DFT results

Formula	Space group	System	Theory	Smallest ħω of the three localized I modes in a rigid host lattice [meV]	Intermediate ħω of the three localized I modes in a rigid host lattice [meV]	Highest of the three localised-mode energies of iodine (frozen host) [meV]
NTi	Fm-3m	I interstitial, energetically most favorable site, I dislodges N and takes its place, 6 Ti and 13 N around I, host N moved off regular sites	r²SCAN	27	30	31